## GaSc₄Se₂S (P2/m)
r²SCAN results
average QTAIM charge of Sc: 1.59 e
average QTAIM charge of Ga: -1.88 e
average QTAIM charge of Se: -1.46 e
average QTAIM charge of S: -1.58 e

## Cs3AlP2 (P21/c)
r2SCAN+rVV10 results
average QTAIM charge of Cs: 0.71 e
average QTAIM charge of Al: 1.96 e
average QTAIM charge of P: -2.05 e